compound	system	method	remark	reorganisation energy λ for q = +1, starting at the q = 0 equilibrium geometry [eV]	Huang–Rhys factor S for relaxation in charge state +1 from the geometry of charge state 0	accepting-mode phonon energy ħΩ for charge state +1, along the +1/0 configuration coordinate [meV]	reorganisation energy λ for q = 0, starting at the q = +1 equilibrium geometry [eV]	Huang–Rhys factor S for relaxation in charge state 0 from the geometry of charge state +1	accepting-mode phonon energy ħΩ for charge state 0, along the +1/0 configuration coordinate [meV]
α-quartz SiO₂	nearest-neighbor As_{Si}–C_{O} pair, total magnetization (μB): 0 for q = +1, 1 for q = 0	HSE06	it has rearranged away from the named sites; the same atoms are lower as another defect; such values missed their lab check	1.40	33	36	1.45	31	40